Simulation summary

crystal  space group  system  functional  remark  result  observed
orthorhombic Ag<sub>2</sub>CuAl<sub>3</sub>  Cmmm, #65  -  rev-vdW-DF2  doubtful: the pseudopotential, basis or grid may have caused an error  lowest optical phonon frequency at Γ (imaginary shown as negative) -126.1 cm⁻¹  -
BaLaNi2Bi2  P-3m1  -  r²SCAN  -  average volume per atom 27.4 Å^3/atom  -
rhombohedral In<sub>2</sub>GaAlP<sub>4</sub>  R3m, #160  -  vdW-DF3-opt2  -  average volume per atom 23.2 Å^3/atom  -
trigonal Cu<sub>3</sub>Ir<sub>4</sub>Sn<sub>2</sub>  P-3m1, #164  lattice fixed to that of Cu<sub>3</sub>Ir<sub>4</sub>Ge<sub>2</sub>  MACE-MPA-0 (machine-learned potential)  without LO-TO splitting  highest phonon wavenumber at q = 0 (without LO–TO splitting) 257 cm⁻¹  -
Heusler ScPd<sub>2</sub>In  Fm-3m, #225  lattice fixed to that of TiPd<sub>2</sub>In  HSE06  without LO-TO splitting  highest phonon wavenumber at q = 0 (without LO–TO splitting) 239 cm⁻¹  -
rhombohedral CsTaO<sub>3</sub> (caesium tantalate)  R-3, #148  -  GGA-PBEsol  doubtful  harmonic mean of the directional hole effective masses 4.244 m₀  -
In4AlP4As  Imm2  +3% biaxial strain in the (010) plane, other dimensions held  r2SCANh  -  computed bandgap energy 1.29 eV  -
HfAgInSn  Pmmm  -  GGA-PBEsol  -  electron-phonon resistivity at 300 K 15.6 uOhm cm  -
monoclinic InSeI (indium selenide iodide)  C2/m, #12  -  rVV10  doubtful: it relaxed to a cell whose proportions differ from the given one's by over 8%; without LO-TO splitting  highest phonon wavenumber at q = 0 (without LO–TO splitting) 205 cm⁻¹  -
orthorhombic In<sub>2</sub>O<sub>3</sub> (indium sesquioxide)  Pnma, #62  -  r²SCAN  -  density 7.777 g/cm³; average nearest-neighbor distance ⟨d<sub>NN</sub>⟩ 2.132 Å; cell parameter a 5.732 Å; unit-cell parameter b 3.162 Å; c-axis lattice parameter 13.08 Å; mean nearest-neighbour (NN) distance of indium for a coordination number of 7 2.292 Å  In2O3 (bixbyite, Ia-3): density = 7.12 g/cm³ (theoretical density from X-ray cell)
rock-salt SrO  Fm-3m  at 16 GPa  HSE06@PBE  -  computed bandgap energy 4.89 eV  SrO (rock-salt, Fm-3m) at ambient pressure: band gap = 5.9 eV
Hf4In2CO  P-3m1  -  PET-OMat-S (machine-learned potential)  -  bulk modulus 122 GPa  -